Simulation summary

1. ZnCoCr₄O₈ in F4̄3m, no. 216, at a temperature of 600 K: r2SCAN+U κ_lat 20 W/m·K, isotopically pure κ_ph 20 W/m·K, κ_ph with boundary scattering for 100 nm grains 11 W/m·K, lattice heat diffusivity 5.4 mm²/s, isochoric volumetric heat capacity 3.66 MJ/(m³ K), heat-capacity-weighted anharmonic linewidth (% of frequency) 1.2
2. InGeIrO₆ in P3̄1c, no. 163, at a temperature of 600 K: r2SCAN κ_lat 5.9 W/m·K, isotopically pure κ_ph 5.9 W/m·K, κ_ph with boundary scattering for 100 nm grains 4.3 W/m·K, lattice heat diffusivity 1.7 mm²/s, isochoric volumetric heat capacity 3.41 MJ/(m³ K), heat-capacity-weighted anharmonic linewidth (% of frequency) 2.7